{"formula": "a shorted capacitor of tetragonal (P4mm) PbTiO3 (001) between RuO2-ended SrRuO3(001) electrodes", "case": "25 cation planes thick, ending in PbO, cubic perovskite SrRuO3 strained to fit the film, abrupt single-domain model, planes counted from the interface that the polarization points away from", "xc": "r2SCAN+rVV10", "remark": "not checked against measurements", "out-of-plane component of the cation–anion relative polar displacement for cation layer 19 [Å]": 0.37, "out-of-plane component of the cation–anion relative polar displacement for cation layer 20 [Å]": 0.28, "out-of-plane component of the cation–anion relative polar displacement for cation layer 21 [Å]": 0.37, "out-of-plane component of the cation–anion relative polar displacement for cation layer 22 [Å]": 0.28, "out-of-plane component of the cation–anion relative polar displacement for cation layer 23 [Å]": 0.36, "out-of-plane component of the cation–anion relative polar displacement for cation layer 24 [Å]": 0.27}